DFT results

- amorphous InGaZnO4, O atom (bonded to 1 In, 1 Ga and 1 Zn; 3.70 Å from the defect) at an O vacancy holding one H (charge +1; as H on metal; the missing O was bonded to 2 In and 1 Zn; nearest metals In at 2.1 Å, In at 2.1 Å, Zn at 2.3 Å, Ga at 2.9 Å and Zn at 3.1 Å): DFT (r2SCAN) (remark: not checked against measurements; a learned potential made the glass; the structure isn't a minimum in HSE06; without the cell's charged background, about 0.2 eV higher per unit of positive charge; with the core hole its sign may differ) ΔE_B(O 1s, initial state) with respect to the pristine-film O average -0.80 eV, change in the atom's initial-state O 1s binding energy on introducing the defect 0.08 eV